Computed values

According to r2SCAN+rVV10 with HSE06 band edges, N on the Te site (N_Te) in Mg2 Na14 Te9 in #147 (on the 6g position, fractional coordinates 0.05, 0.69, 0.66) has a trap level Et − Ev (+1/+2) of 0.55 eV, a trap depth Ec − Et (+1/+2) of 2.48 eV, a trap level Et − Ev (0/+1) of 0.72 eV, a trap depth Ec − Et (0/+1) of 2.30 eV, a trap level Et − Ev (-1/0) of 1.57 eV and a trap depth Ec − Et (-1/0) of 1.46 eV.